First-principles data

cubic C(110) covered by NiAs-type RhTe(10-10) | r2SCAN+rVV10 | shortest distance across: 2.08 Å
trigonal La2O2S(0001) covered by cubic V3Sb(111) | r2SCAN+rVV10 | shortest distance across: 1.92 Å | interface dipole: 1.61 eV
a-Al0.5Si0.5O1.27N0.32/4H-SiC | dielectric-dependent PBE0 (remark: a learned potential made the glass) | calculated insulator gap: 6.892 eV
tetragonal Ba3SiO5(001) covered by bcc Ra(100) | r2SCAN+rVV10 (remark: this method failed a lab check: work of separation) | work of separation: 0.82 J/m²
Pnna BiNbO4(110) on Pbcn AlTaO4(010) | r2SCAN+rVV10 | work of separation: 1.74 J/m² | shortest distance across: 1.78 Å | interface dipole: 0.04 eV
I41/amd BaCu2O2(001) on Pm-3m BaZrO3(100) | r2SCAN+rVV10 | work of separation: 2.34 J/m² | shortest distance across: 2.05 Å | interface dipole: -0.81 eV
tetragonal LuVO4(100) covered by orthorhombic Fe3Al2Si4(001) | r2SCAN+rVV10 (remark: this method failed a lab check: work of separation) | work of separation: 1.70 J/m²
C(110) (diamond type)–Rh(111) interface | r2SCAN+rVV10 | spacing: 1.86 Å